According to r2SCAN meta-GGA, CaTh(PO4)2 in Pc has a theoretical band gap of 5.06 eV.
According to r2SCAN meta-GGA, L12 NbZn3 in Pm-3m has a theoretical band gap of 0.00 eV.